Computed values

Formula, Case, Theory, Remark, Result
bare TiN(100), "reaction C2H5S* → C2H5* + S* at a full inhibitor layer of diethyl disulfide (bound by Et2S2 → 2 C2H5S*; 2.8 per nm²), 1.78 nm² cell", transition-state theory on rev-vdW-DF2//r2SCAN+rVV10, r2SCAN+rVV10 missed its lab check on layers' densities and losses; a lower path may exist; with estimated vibrations, log10 of the first-order rate constant of the forward reaction in s⁻¹ at 250 °C -4.7
α-cristobalite SiO2(101) slab terminated by single silanols at a coverage of 4.9 nm⁻², "reaction O-H* + Hf(MeCp)2Me(OMe) → O-Hf(MeCp)2Me* + MeOH (Hf(MeCp)2Me(OMe) = methoxo(methyl)bis(methylcyclopentadienyl)hafnium), 1.63 nm² cell", r2SCAN+rVV10, -, Bader partial charge on the reacting H atom in the transition-state structure 0.65 e; Bader partial charge on the reacting Hf atom in the transition-state structure 2.27 e
bare W(110), "reaction MoCl5 → MoCl4* + Cl* at a full inhibitor layer of pinacolborane (bound by HBpin → BC6H12O2* + ½ H2; 2.7 per nm²), 1.48 nm² cell", optB88-vdW//r2SCAN+rVV10, "not checked against measurements; the inhibitors move aside, over an unknown barrier", "final-state energy with products adsorbed, relative to reactants at infinite separation -3.41 eV"
bare Cu(111), "reaction RuO4 → RuO3* + O* at a full inhibitor layer of 1-octanethiol (bound by OctSH → C8H17S* + ½ H2; 6.1 per nm²), less one molecule per cell,, 1.48 nm² cell", rev-vdW-DF2//r2SCAN+rVV10, not checked against measurements; an unconfirmed saddle; its electronic state is in doubt, "saddle-point energy relative to the isolated reactants -1.70 eV; ETS − EIS, with the adsorbed state as initial state (IS) 0.71 eV; change in transition-state energy due to the inhibitor (inhibited − uninhibited, most favorable site on each) 0.10 eV"
amorphous HfO2 with 6.7 OH/nm², "reaction [C5HF6O2]* + HfCl4 → Cl* + [C5HF6O2]HfCl3* at a full inhibitor layer of hexafluoroacetylacetone (enol) (bound by Hhfac + OH* → C5HO2F6* + H2O; 2.5 per nm²), less one molecule per cell,, 1.19 nm² cell", ωB97M-V//r2SCAN+rVV10, not checked against measurements; in the adsorbed product the ligand only bridges to the surface; one patch of a glass that a learned potential made; the reference layer relaxed to a lower form, "final-state energy with products adsorbed, relative to reactants at infinite separation -1.11 eV"
clean (0001) surface of ruthenium, "bis(ethylcyclopentadienyl)ruthenium adsorbed on a full inhibitor layer of octylphosphonic acid (bound by OctPO3H2 → PC8H18O3* + ½ H2; 5.7 per nm²), 1.57 nm² cell", r2SCAN+rVV10, -, shortest H(molecule)–H(inhibitor) distance 2.22 Å; elevation of the precursor's Ru above the highest non-hydrogen atom of the undisturbed layer 3.9 Å; q_Bader of the adsorbed molecule 0.01 e